According to r2SCAN meta-GGA, RhRuTa2 (C2/m, #12) has a DOS at the Fermi level of 0.55 per eV per atom.
At the r2SCAN meta-GGA level, BCa2Pd6 (Fm-3m, #225) shows an intensity reflection coefficient at 450 nm of 46 %, an intensity reflection coefficient at 550 nm of 52 %, an intensity reflection coefficient at 633 nm of 56 % and an intensity reflection coefficient at 650 nm of 57 %.
At the r2SCAN meta-GGA level, GdPdSn (Pnma) shows a Gd 5d contribution to N(EF) in states per eV per Gd atom of 0.61, a Gd 4f contribution to N(EF) in states per eV per Gd atom of 0.042, a Pd 4d contribution to N(EF) in states per eV per Pd atom of 0.24, a Sn 5s contribution to N(EF) in states per eV per Sn atom of 0.027 and a Sn 5p contribution to N(EF) in states per eV per Sn atom of 0.50.
At the r2SCAN+rVV10 level, BrClS2Ta (P-1, #2) shows an effective hole mass along a direction tilted 5° from the c axis of 0.99 mₑ, a hole effective mass at 23° from the a* axis of 3.9 mₑ and a hole mass along an axis tilted 17° from [110] of 15 mₑ.